DFT results

## Ag2In2Te3S in C2
r2SCAN+rVV10 results
volume: 30.8 Å³/atom

## MnSi2Bi in P4/mmm
r2SCAN+rVV10 results
crystallographic density Dx: 7.81 g/cc
E_compound − E_competing phases: 69 meV/atom
atomization energy per atom: 4.05 eV per atom
DOS at the Fermi level: 0.28 per eV per atom

## Al2HfS5 in P-1, #2
r2SCAN+rVV10 results
crystallographic density Dx: 4.06 g/cc
E_compound − E_competing phases: 68 meV/atom
atomization energy per atom: 5.09 eV per atom

## Li3NiPd12B2 in Cm, #8
DFT-r2SCAN results
net spin moment: 0.08 Bohr magnetons per atom

## AlMo3N5 in Pmn21
DFT-r2SCAN results
crystallographic density Dx: 6.99 g/cc
E_compound − E_competing phases: 44 meV/atom
atomization energy per atom: 5.69 eV per atom
DOS at the Fermi level: 0.14 per eV per atom

## CoZn2In in Cmcm, #63
DFT-r2SCAN results
net spin moment: 0.00 Bohr magnetons per atom

## Ti2Mn2FeAl in Cmcm, #63, (011) face
DFT-r2SCAN results
specific surface energy: 2.14 J m-2

## Cr2GaN MAX phase, double counting: following, bands: r2scan, kelvin: 600
r2SCAN+DMFT at 600 K, paramagnetic results
band gap of the paramagnetic state from DMFT: 0.0 eV
local magnetic moment at long times in dynamical mean-field theory: 1.85 μ_B
DMFT instantaneous local magnetic moment: 2.61 μ_B

## Sr3YMoO6 in R-3c
DFT-r2SCAN results
volume: 14.7 Å³/atom

## CuNbO3(CO2) in P-1, #2, non-spin-polarized
r2SCAN+rVV10 results
enthalpy of formation: -1.81 eV per atom

## PbW2O6 in C2/c, no spin
DFT-r2SCAN results
volume: 12.9 Å³/atom

## FeBeSi in Fdd2, #43
DFT-r2SCAN results
volume: 9.6 Å³/atom

## Mo2N3 in Cmc21
DFT-r2SCAN results
crystallographic density Dx: 4.57 g/cc
E_compound − E_competing phases: 313 meV/atom
atomization energy per atom: 5.34 eV per atom
DOS at the Fermi level: 0.49 per eV per atom

## Ti6MnGe in Pmna, #53
DFT-r2SCAN results
maximum atomic magnetic moment μ_max: 3.22 μ_B
μ0M: 0.00 T
absolute value of the spin polarization at EF: 0.00 %
E(lowest non-FM order) − E(FM): -8 meV per magnetic atom

## SrSc3As3 in C2/m, #12
DFT-r2SCAN results
crystallographic density Dx: 4.48 g/cc
E_compound − E_competing phases: 33 meV/atom
atomization energy per atom: 4.59 eV per atom
DOS at the Fermi level: 0.51 per eV per atom

## BiGaTiS5 in P3
r2SCAN+rVV10 results
enthalpy of formation: -0.92 eV per atom

## VZn2 in P6/mmm, #191, (0001) face
r2SCAN+D4 results
specific surface energy: 1.82 J m-2

## La3MoO6 in R-3, (0001) surface
r2SCAN+U results
remark: perhaps lowered by a distortion
specific surface energy: 1.03 J m-2

## In10B11 in Cm, #8
the learned potential PET-MAD, at its own relaxed structure and not DFT's results
equilibrium volume predicted by a machine-learned interatomic potential: 17.66 Å³/atom
formation energy from a machine learning potential at its own optimized geometries: 0.175 eV per atom
MLIP energy above competing phases (MLIP-relaxed structures): 175 meV/atom

## CrMnAsF in P2/m, #10
r2SCAN+rVV10 results
crystallographic density Dx: 5.67 g/cc
E_compound − E_competing phases: 102 meV/atom
atomization energy per atom: 4.00 eV per atom
DOS at the Fermi level: 0.23 per eV per atom

## CoNiB in Ima2, #46
DFT-r2SCAN results
crystallographic density Dx: 8.29 g/cc
E_compound − E_competing phases: 47 meV/atom
atomization energy per atom: 5.38 eV per atom
DOS at the Fermi level: 0.51 per eV per atom

## BaCrHfO6 in P-1, #2, non-spin-polarized
DFT-r2SCAN results
crystallographic density Dx: 5.94 g/cc
atomization energy per atom: 6.14 eV per atom

## Ge3Se4 in R-3m, #166
r2SCAN+rVV10 results
net spin moment: 0.00 Bohr magnetons per atom

## α-SnSe in Pnma, #62
an optimally tuned hybrid (PBE-based, with a spin-orbit correction) results
computed energy difference ΔEg between the smallest direct and fundamental band gaps using the optimally tuned (OT) hybrid: 0.16 eV